Calculated properties

Q: What does PBEsol+DMFT at 600 K with a fixed double counting give for Ti3Co5B2 (space group P4/mbm)?
A: The magnetic-ion PDOS normalized to the total DOS at the poorer DMFT gap edge (0 when the gap is absent or determined by a wide band) is 0.0 %.

Task: estimate the r²SCAN result for Zr3Ti3P2S4 (space group P3m1).
Answer: shear modulus μ 92.4 GPa and modulus of elasticity 227 GPa